DFT results

r2SCAN+rVV10 predicts that the reaction PH3(g) → PH2* + H* (dissociative adsorption) at two bonded surface atoms (bare C and bare C) on otherwise H-covered diamond(110) (1.07 nm² cell) has a P-C distance at the transition state (a bond that the reaction forms) of 3.70 Å, a H-C distance at the transition state (a bond that the reaction forms) of 1.53 Å, a P-H distance at the transition state (a bond that the reaction breaks) of 1.61 Å and a lower bound on the transition state's imaginary frequency of 1004 cm-1.